Computed values

Calculations on the H_i-S_O associate in monoclinic hafnium oxide (charge +3, on the O site with 3 Hf at 2.04 to 2.14 Å) with r2SCAN meta-GGA (remark: such values missed their lab check) yield an initial-state O 1s core-level shift ΔEB with respect to the perfect crystal for the atom at 1.6 Å from the defect centre of 1.96 eV, an initial-state O 1s core-level shift ΔEB with respect to the perfect crystal for the atom at 2.1 Å from the defect centre of 0.83 eV, an initial-state O 1s core-level shift ΔEB with respect to the perfect crystal for the atom at 2.9 Å from the defect centre of 2.97 eV, an initial-state O 1s core-level shift ΔEB with respect to the perfect crystal for the atom at 3.0 Å from the defect centre of 0.78 eV, an initial-state O 1s core-level shift ΔEB with respect to the perfect crystal for the atom at 3.4 Å from the defect centre of 0.86 eV and an initial-state O 1s core-level shift ΔEB with respect to the perfect crystal for the atom at 3.5 Å from the defect centre of 0.80 eV.